Calculated properties

DD-RSH-CAM predicts that Be incorporated on the Mg sublattice in magnesium oxide (MgO) [Fm-3m] has a distance from the Be atom to its nearest neighbour, O (charge +2) of 1.65 Å, a displacement of the Be atom from the lattice site (charge +2) of 0.63 Å, a distance from the Be atom to its nearest neighbour, O (charge +1) of 1.58 Å, a displacement of the Be atom from the lattice site (charge +1) of 0.75 Å, a distance from the Be atom to its nearest neighbour, O (charge 0) of 1.62 Å and a displacement of the Be atom from the lattice site (charge 0) of 0.68 Å.